{"formula": "Cu1 Se2 Y1(201) slab", "sg": "No. 12", "case": "outermost layer CuSe, subsurface Y", "xc": "r²SCAN", "E_surf [J m-2]": 0.35}
{"formula": "Bi2 In2 Te5(0001) slab", "sg": "No. 164", "case": "outermost layer Te, subsurface In", "xc": "r2SCAN+rVV10", "E_surf [J m-2]": 0.17}